Simulation summary

| compound | case | functional | remark | reaction threshold energy from thermochemistry at 0 K [eV] |
|---|---|---|---|---|
| gas-phase dissociative ionization e⁻ + NbCl5(PMe3) → NbCl4(PMe3) + Cl⁺ + 2 e⁻ | - | ωB97M-V//ωB97X-D3(BJ) | not checked against measurements | 15.80 |
| gas-phase ion-pair formation e⁻ + Y(OH)(OEt)2 → Y(OEt)2⁺ + OH⁻ + e⁻ | - | B2GP-PLYP-D3(BJ)//ωB97X-D3(BJ) | not checked against measurements | 8.87 |
| gas-phase dissociative ionization e⁻ + SiF(NMe2)2 → Si(NMe2)2 + F⁺ + 2 e⁻ | - | CCSD(T)//ωB97X-D3(BJ) | not checked against measurements | 21.96 |
| gas-phase electron-impact dissociative ionization e + TeCl(NiPr₂) → TeCl⁺ + NiPr₂ + 2e | - | CCSD(T)//ωB97X-D3(BJ) | not checked against measurements | 10.90 |
| the gas-phase dissociative electron attachment e⁻ + GaCl2(NC4H8) → GaCl(NC4H8) + Cl⁻ | ligand: pyrrolidino | CCSD(T)//ωB97X-D3(BJ) | not checked against measurements | 0.87 |
| gas-phase dissociative ionization e⁻ + Mg(OH)(dmap) → Mg(OH)⁺ + dmap + 2 e⁻ | dmap: 1-dimethylamino-2-propoxo | PBE0-D3(BJ)//ωB97X-D3(BJ) | not checked against measurements | 12.10 |
| gas-phase dissociative ionization e⁻ + VEt3(OH) → VEt2(OH) + C2H5⁺ + 2 e⁻ | - | ωB97M-V//ωB97X-D3(BJ) | not checked against measurements | 9.91 |
| gas-phase ion-pair formation e⁻ + Ni(OH)(hfac) → Ni(hfac)⁺ + OH⁻ + e⁻ | hfac: hexafluoroacetylacetonato | PBE0-D3(BJ)//ωB97X-D3(BJ) | not checked against measurements | 10.02 |
| gas-phase dissociative electron attachment e⁻ + Ti(NMe2)3(SMe) → Ti(NMe2)3 + SMe⁻ | - | PBE0-D3(BJ)//ωB97X-D3(BJ) | not checked against measurements | 1.62 |
| electron-induced loss of a singly charged fluorine cation from gas-phase SnF₄(NH₃) leaving neutral SnF₃(NH₃) and 2 free electrons | - | CCSD(T)//ωB97X-D3(BJ) | not checked against measurements | 22.26 |
| dissociative electron attachment to gas-phase HfCl₃(O₂CH) yielding HfCl₂(O₂CH)⁻ + Cl | - | CCSD(T)//ωB97X-D3(BJ) | not checked against measurements | 3.84 |
| gas-phase dissociative electron attachment e⁻ + AlMe3(py) → AlMe2(py)⁻ + CH3 | py: pyridine | CCSD(T)//ωB97X-D3(BJ) | not checked against measurements; a ground state's spin is unsure | 2.75 |
| gas-phase dipolar dissociation e⁻ + MoCl₅·THF → MoCl₄·THF⁺ + Cl⁻ + e⁻ | thf: tetrahydrofuran | r2SCAN-D4//ωB97X-D3(BJ) | not checked against measurements | 6.25 |
| the gas-phase dissociative ionization e⁻ + Si(tBu)F3 → SiF3 + tBu⁺ + 2 e⁻ | - | CCSD(T)//ωB97X-D3(BJ) | not checked against measurements | 10.79 |
| the gas-phase dissociative ionization e⁻ + GaMe2(tBu) → GaMe2⁺ + tBu + 2 e⁻ | - | CCSD(T)//ωB97X-D3(BJ) | not checked against measurements | 8.81 |
| the gas-phase dissociative electron attachment e⁻ + MoCl3(NCMe)2 → MoCl2(NCMe)2⁻ (rearranged) + Cl | NCMe: acetonitrile | r2SCAN-D4//ωB97X-D3(BJ) | not checked against measurements | 1.45 |